r2SCAN meta-GGA run on La2MoO6 (space group P21/c) (remark: without LO-TO splitting) finished: highest-frequency Γ mode without LO–TO splitting = 756 1/cm